Simulation summary

Within G0W0@r2SCAN (with r2SCAN's spin-orbit coupling added), H1 Li1 O3 P1 Tl1 [C2] is found to have a computed lowest direct energy gap at the G0W0 level including spin–orbit interaction of 6.31 eV and a smallest vertical gap minus band gap by single-shot GW including spin-orbit effects of 0.15 eV.

Within DFT-r2SCAN, the (31-4) γ-trititanium pentaoxide surface is found to have a surface energy γ of 1.2 J m-2.

Ba2 Cl7 Sc1 [P2_1] was studied in r2SCAN+rVV10, where its bulk modulus equals 28 GPa.

The (112) surface of Ta4Mn3Os [Pmmm] (no spin) was studied in DFT-r2SCAN, where its work function φ equals 4.8 eV.

Al1 Fe1 Mn7 Ta3 [P3m1] was studied in DFT-r2SCAN (remark: the magnetic order is undecided), where its highest magnetic moment on any atom equals 3.66 μ_B, its saturation magnetic polarisation Js equals 0.62 T, its magnitude of the spin polarisation of the Fermi-level density of states equals 14 % and its energy of the lowest non-ferromagnetic order relative to the ferromagnetic state equals -48 meV per magnetic atom.

Ga1 Gd1 Sn2 [P4/mmm] was studied in r2SCAN, quasi-harmonic to first order, where its r2SCAN-calculated average linear thermal expansivity at T = 300 K equals 18.2 ppm/K, its Grüneisen γ (300 K, r²SCAN) equals 2.03 and its r2SCAN thermal pressure coefficient at 300 K equals 3.47 MPa/K.

Within DFT-r2SCAN, the (100) Al2 Bi6 Ca5 surface [Pbam] is found to have a surface energy γ of 0.5 J m-2.

The (101) surface of Mg2BiN [Imma] was studied in r2SCAN+rVV10, where its surface energy γ equals 0.8 J m-2.

Within diffusion Monte Carlo on cohesion (with LDA's fixed nodes), Sr(OH)F [Pmn21] is found to have an atomisation energy per atom calculated with diffusion QMC of 4.69 eV atom⁻¹.

shandite-type Co3Sn2S2 was studied in DFT-r2SCAN, where its heat of formation equals -0.3 eV atom⁻¹.

Within the RPA on formation and cohesion (on r2SCAN's orbitals), Hf2NiP [P21/m] is found to have an energy of formation from the elements within the RPA of -0.95 eV atom⁻¹ and an atomisation energy per atom within the random phase approximation (RPA) of 6.02 eV atom⁻¹.

Ag2 S2 Se1 Sn1 [Cmc2_1] was studied in r2SCAN+rVV10, where its heat of formation equals -0.3 eV atom⁻¹.

Al1 Ti1 Zr1 [P6_3/mmc] was studied in DFT-r2SCAN, where its average volume per atom equals 19 Å^3/atom.

SrCoRuO5 [P21/c] was studied in DFT-r2SCAN, where its mass density equals 5.58 g/cm^3, its E_compound − E_competing phases equals 60 meV per atom and its E_coh per atom equals 5.10 eV atom⁻¹.

Within DFT-HSE06, beta-manganese(II) pyrovanadate is found to have a computed direct band gap of 2.94 eV, a mass density of 3.80 g/cm^3 and an E_compound − E_competing phases of -19 meV per atom. In experiments on it, the density is 3.79 g/cm³ (thortveitite type, pycnometry). In experiments on Mn2V2O7 (phase not stated), the smallest direct gap is 1.75 eV (film, optical, Tauc plot).

Ga2 Ge1 Se1 [I-42d] was studied in optB86b-vdW, where its average volume per atom equals 24 Å^3/atom.

The (11-24) surface of EuZnSi [P63/mmc] was studied in DFT-r2SCAN, where its surface energy γ equals 1.1 J m-2.

the (110) Al1 Ga1 O4 Zn1 surface [Imma] was studied in DFT-r2SCAN, where its surface energy γ equals 1.5 J m-2.

Within DFT-r2SCAN, Al1 Rh2 Ti3 [Fd-3m] is found to have a net magnetic moment μ of 0.0 μB per atom.

Within r2SCAN+rVV10, the (11-1) Cd1 Hg1 O2 surface [C2/m] is found to have a surface energy γ of 0.6 J m-2.

Within DFT-PBEsol, Ge1 O4 Sn1 [Cmmm] is found to have a mass density of 6.56 g/cm^3 and an E_compound − E_competing phases of 46 meV per atom.

F6 Ga1 Rb3 [Fm-3m] was studied in r2SCAN+rVV10, where its average volume per atom equals 18 Å^3/atom.

Within DFT-r2SCAN, Ca3ZrSi2O9 [P21/c] is found to have a bulk modulus of 114 GPa.

O4 Pb1 Si1 [I-4] was studied in diffusion Monte Carlo on cohesion (with LDA's fixed nodes), where its atomisation energy per atom calculated with diffusion QMC equals 5.00 eV atom⁻¹.